First-principles data

## NH2/H-terminated AlN(10-10) (one NH2 on each surface Al, one H on each surface N), those unreacted N-H bonds that were held in place (5 per cell) around the step N-H* + MoO2Cl2 → N-MoO2Cl* + HCl, slab model with a cell area of 0.9 nm²
finite-field PBEsol results
remark: not checked against measurements; each bond is taken as a local mode
total integrated IR intensity of their stretching bands before the step (out-of-plane polarization): 115 km/mol

## hydroxylated monoclinic HfO2(-111) with terminal and bridging OH densities of 2.3 and 2.3 nm⁻² respectively, those unreacted O-H bonds that were held in place (4 per cell) around the step OH* + CF3COOH → O2CCF3* + H2O, slab model with a cell area of 1.3 nm²
finite-field PBEsol results
remark: not checked against measurements; the product may have lower forms; each bond is taken as a local mode
total IR int. of their str. modes (after step, out-of-plane E-field): 92 km/mol

## SiO2(101) (α-cristobalite, 4.9 single silanols/nm²), those unreacted O-H bonds that were held in place (4 per cell) around the step O-MoCl4* + BEt3 → O-MoEtCl3* + BEt2Cl (earlier: MoCl5 binds at O-H and loses Cl as HCl), slab model with a cell area of 1.6 nm²
finite-field PBEsol results
remark: not checked against measurements; each bond is taken as a local mode
total integrated IR intensity of their stretching bands before the step (out-of-plane polarization): 27 km/mol

## NH2/H-terminated GaN(10-10) (one NH2 on each surface Ga, one H on each surface N), those unreacted N-H bonds that were held in place (9 per cell) around the step N-H* + HfCl4 → N-HfCl3* + HCl, slab model with a cell area of 1.0 nm²
finite-field PBEsol results
remark: not checked against measurements; each bond is taken as a local mode
total integrated IR intensity of their stretching bands before the step (out-of-plane polarization): 63 km/mol

## β-Si3N4(0001) (NH2: 6.0 nm⁻², NH: 6.0 nm⁻²), those unreacted N-H bonds that were held in place (11 per cell) around the step N-MoF5* + NH3 → N-MoF4(NH2)* + HF (earlier: MoF6 binds at N-H and loses F as HF; one surface proton had also moved), slab model with a cell area of 1.5 nm²
finite-field PBEsol results
remark: not checked against measurements; each bond is taken as a local mode
total integrated IR intensity of their stretching bands before the step (out-of-plane polarization): 129 km/mol

## 4H-SiC(0001) with 1 ML of H atop the surface Si atoms, those unreacted Si-H bonds that were held in place (7 per cell) around the step Si-H* + Hf(NMe2)4 → Si-Hf(NMe2)3* + HNMe2, slab model with a cell area of 1.0 nm²
finite-field PBEsol results
remark: not checked against measurements; each bond is taken as a local mode
total integrated IR intensity of their stretching bands before the step (out-of-plane polarization): 87 km/mol

## H-terminated Si(100)-(2×1) (one H per dimer atom), those unreacted Si-H bonds that were held in place (6 per cell) around the step Si-H* + SiMe3Cl → Si-SiMe3* + HCl, slab model with a cell area of 1.2 nm²
finite-field PBEsol results
remark: not checked against measurements; the product may have lower forms; each bond is taken as a local mode
total IR int. of their str. modes (after step, out-of-plane E-field): 70 km/mol